orthorhombic Pb$_2$Ge$_3$ in Imma / LDA / E$_{form}$: 0.2 eV/atom
orthorhombic PtCu$_2$Al$_4$ in Cmmm / r2SCAN / E$_{form}$: -0.5 eV/atom
trigonal Sc$_3$Te$_2$Se in P-3m1 / r2SCAN / E$_{form}$: -1.4 eV/atom
cubic MgHfRuRh in F-43m / HSE06 / E$_{form}$: -0.8 eV/atom
ZrWSn2S8 in C2/m / PBEsol / E$_{form}$: -0.7 eV/atom
tetragonal AgSbSn in I4mm / PBEsol+SOC (remark: doubtful: it includes the strain energy of another functional's geometry) / E$_{form}$: 0.1 eV/atom
As4 Hg1 Sc4 Se1 in R3m / SCAN+rVV10 / E$_{form}$: -0.9 eV/atom
rhombohedral Sc$_3$In$_3$AlN$_7$ in R3m / r2SCAN / E$_{form}$: -1.0 eV/atom
Mo3Ge2Si4 in C222 / r2SCAN / E$_{form}$: -0.3 eV/atom
monoclinic Cu$_2$Br$_3$Cl in Pm / r2SCAN+D3(BJ) (remark: doubtful) / E$_{form}$: -0.6 eV/atom
A15 Mo$_3$Al in Pm-3n / r2SCAN+rVV10 / E$_{form}$: -0.3 eV/atom
hexagonal Ni$_3$In$_2$Ge in P6/mmm / r2SCAN / E$_{form}$: -0.2 eV/atom
CsRbCd2P2 in P4mm / r2SCAN / E$_{form}$: -0.4 eV/atom
tetragonal Pb$_4$SnS$_3$Se$_2$ in I4mm / PBEsol / E$_{form}$: -0.5 eV/atom
monoclinic K$_3$RbCu$_2$Sb$_2$ in Pm / r2SCAN / E$_{form}$: -0.4 eV/atom
trigonal Ti$_4$NbS$_5$Se$_5$ in P3m1 / r2SCAN+rVV10 / E$_{form}$: -1.4 eV/atom
Pb2GeSi in I212121 / PET-OMAD-S (machine-learned potential) / E$_{form}$: 0.3 eV/atom
rhombohedral CdAlSbSe in R3m / MACE-MPA-0+D3(BJ) (machine-learned potential) / E$_{form}$: -0.4 eV/atom
tetragonal Y$_3$CuZn$_2$ in P4/mmm / r2SCAN / E$_{form}$: -0.3 eV/atom
monoclinic ZrNiSi in C2/m / SevenNet-0 (machine-learned potential) / E$_{form}$: -0.8 eV/atom
rhombohedral In$_3$Al$_4$P$_4$As$_3$ in R3m / r2SCAN+SOC (remark: doubtful: it includes the strain energy of another functional's geometry) / E$_{form}$: -0.5 eV/atom
trigonal CaAl$_2$SiSn in P3m1 / r2SCAN+SOC / E$_{form}$: -0.3 eV/atom
tetragonal LaIr$_2$B$_2$C in I4/mmm / r2SCAN / E$_{form}$: -0.7 eV/atom
tetragonal Zr$_2$AuAg in P4mm / TM / E$_{form}$: -0.3 eV/atom